According to PET-OMat-S (machine-learned potential), CoNi$_7$Si$_3$Ge (Pm) ([001] axis strained uniaxially by +2.4%) has a volume per atom of 11 A^3/atom.
According to AM05, ordered AlP$_{0.75}$As$_{0.25}$ (Amm2) has a volume per atom of 21 A^3/atom.
According to MACE-MPA-0 (machine-learned potential), LuAgV$_4$O$_{12}$ (P$\bar{1}$) (-1% isotropic strain within the (001) plane) has a volume per atom of 16 A^3/atom.
At the PBE level, Pt$_3$NiGe$_2$Si$_2$ (Pm) shows a volume per atom of 15 A^3/atom.